{"compound": "ordered Na0.25Li0.75I", "space_group": "Pm-3m", "method": "PBE", "remark": "doubtful: it includes the strain energy of another functional's geometry", "energy of mixing from NaI and LiI in the Fm-3m structure [meV/atom]": 20.30}